Computed values

* Y2CoGa8 (#65), cadmium-for-gallium substitution (site 3 of 3), 1 out of 24: DFT-r2SCAN density of states within about 0.4 eV of the Fermi level 0.284 states/eV per atom
* Ba4BiP (Cmcm): DFT-PBE density of states within about 0.4 eV of the Fermi level 0.608 states/eV per atom
* Ga3N2P (P3m1), neutral Ga-on-N antisite (site 3 of 4), 36-atom cell: DFT-PBE (remark: doubtful) density of states within about 0.4 eV of the Fermi level 0.193 states/eV per atom
* Ru2Pt (#155), gold-for-ruthenium substitution (next to 6 Pt and 6 Ru), 1 out of 16: DFT-r2SCAN density of states within about 0.4 eV of the Fermi level 1.137 states/eV per atom
* TiTaO4 (#123): DFT-PBEsol (remark: doubtful) density of states within about 0.4 eV of the Fermi level 0.590 states/eV per atom, spin polarisation near the Fermi level 74.94 %
* PtSTe (#164): RPBE density of states within about 0.4 eV of the Fermi level 0.430 states/eV per atom
* ScHf5 (#189): DFT (LDA) density of states within about 0.4 eV of the Fermi level 0.834 states/eV per atom
* Hf4ZrTi2IrSi8 (#6), aluminum-for-silicon substitution (site 8 of 8), 1 out of 16: DFT-r2SCAN density of states within about 0.4 eV of the Fermi level 0.394 states/eV per atom